DFT results

Compound; Symmetry; Theory; Remark; V/N [Å^3/atom]
Cd3Zn2Se2Te3; Imm2; HSE; -; 30.1
Ta2Ni3; P4/nmm; EAM (force field); doubtful: it relaxed to a cell whose proportions differ from the given one's by over 8%; 13.3
LaSb2O4Cl; P4/mmm; r²SCAN; -; 16.6
CdHg6SeTeS5; Cm; CAM-B3LYP; -; 27.8